ZnCo4Sc in No. 216, +4.5% uniaxial strain along [111]; PET-OMat-S (machine-learned potential); softest optical mode frequency at q = 0 (negative if unstable) 110.1 cm⁻¹
Ga2B2P3Sb in No. 160; PET-MAD-S 1.6 (machine-learned potential); softest optical mode frequency at q = 0 (negative if unstable) 69.37 cm⁻¹; mean phonon thermal conductivity κ_ph at a temperature of 300 K 34.04 W/mK; κ_lat ⊥ c at 300 K 40.60 W/mK; κ_ph ∥ c at 300 K 20.93 W/mK; isotropic average of the lattice thermal conductivity tensor at 300 K in the absence of isotopic disorder 35.73 W/mK
MoWSi2C4 in No. 156, +2% uniaxial strain along [0001]; PET-OMat-S (machine-learned potential); softest optical mode frequency at q = 0 (negative if unstable) 48.99 cm⁻¹
Ti3AuRh2 in P4/mmm; HSE06 hybrid DFT (remark: doubtful); softest optical mode frequency at q = 0 (negative if unstable) 63.61 cm⁻¹